Computed values

| compound | symmetry | theory | peak drift velocity v$_{p}$ of electrons [10⁷ cm/s] | field required for 90% of maximum electron velocity [kV/cm] | μ$_{e}$ along the field (Monte Carlo) [cm²/(V s)] | average energy per electron in an electric field of 300 kV/cm [eV] | electron ⟨v⟩ over the first 50 nm travelled at F = 300 kV/cm [10⁷ cm/s] | electron drift velocity at 300 kV/cm [10⁷ cm/s] |
|---|---|---|---|---|---|---|---|---|
| MgZnO2 | P3m1 | ensemble Monte Carlo (on r2SCAN's valleys corrected by HSE06) | 2.67 | 340 | 370 | 0.221 | 2.04 | 2.20 |